Simulation summary

formula & symmetry & case & functional & result \\
\hline
PdNi5 & P-62m & (10-10) surface, 7.5 Å film & PBEsol & avg. NN distance rNN 2.387 Å; slab thickness d between the centres of the outermost atoms 6.046 Å; shortest interatomic distance d_min 2.344 Å \\
orthorhombic TaW₃ & Immm & (010) surface plane, slab thickness = 6.7 Å & r2SCAN & avg. NN distance rNN 2.720 Å; slab thickness d between the centres of the outermost atoms 4.544 Å; shortest interatomic distance d_min 2.690 Å \\
monoclinic Sn₂S₂SeTe & Pm & freestanding sheet, 1-layer & r²SCAN+D3(BJ) & avg. NN distance rNN 2.669 Å; thickness d from the bottommost to the topmost atom 3.268 Å; lattice parameter a 3.822 Å; lattice parameter b 6.588 Å \\
TiAl5 & C2/m & (010) surface, 8.5 Å film & r2SCAN & avg. NN distance rNN 2.674 Å; slab thickness d between the centres of the outermost atoms 6.711 Å; shortest interatomic distance d_min 2.659 Å \\
monoclinic MgPb₄Se₅ & C2/m & (010) surface plane, slab thickness = 8.4 Å & HSE06 & avg. NN distance rNN 2.740 Å; slab thickness d between the centres of the outermost atoms 6.887 Å; shortest interatomic distance d_min 2.597 Å \\
tetragonal LaZnPO & P4/nmm & (100) surface plane, slab thickness = 10.0 Å & HSE06 & avg. NN distance rNN 2.349 Å; slab thickness d between the centres of the outermost atoms 8.114 Å; shortest interatomic distance d_min 2.240 Å \\
MnNi5 & - & (10-10) film, about 7 Å thick ({11-20} on the underlying hexagonal axes), with Co for the outermost Ni & PBEsol & avg. NN distance rNN 2.384 Å; thickness d from the bottommost to the topmost atom 6.105 Å; distance from a substituted site to the nearest host atom in the film 2.356 Å \\
BaRh2In5 & - & (010) film, about 8 Å thick (on the ordered crystal's own axes), with Zn for the outermost In & PBEsol & avg. NN distance rNN 2.668 Å; thickness d from the bottommost to the topmost atom 6.238 Å; distance from a substituted site to the nearest host atom in the film 2.492 Å \\
orthorhombic SrMg₅Pd₂ & Immm & (010) surface plane, slab thickness = 8.2 Å & r2SCAN & avg. NN distance rNN 2.751 Å; slab thickness d between the centres of the outermost atoms 6.987 Å; shortest interatomic distance d_min 2.596 Å \\
hexagonal Hf₂Se & P6₃/mmc & (101̄0) surface plane, slab thickness = 11.8 Å & r2SCAN & avg. NN distance rNN 2.703 Å; slab thickness d between the centres of the outermost atoms 10.75 Å; shortest interatomic distance d_min 2.632 Å \\
orthorhombic Sr₂Rh₃Sb₄ & Fmmm & (001) surface plane, slab thickness = 13.3 Å & r2SCAN & avg. NN distance rNN 2.769 Å; slab thickness d between the centres of the outermost atoms 10.83 Å; shortest interatomic distance d_min 2.596 Å \\
VCu2 & - & (101) film, about 10 Å thick ({331} on the underlying cubic axes), with Ni for the outermost Cu & PBEsol & avg. NN distance rNN 2.440 Å; thickness d from the bottommost to the topmost atom 8.732 Å; distance from a substituted site to the nearest host atom in the film 2.414 Å \\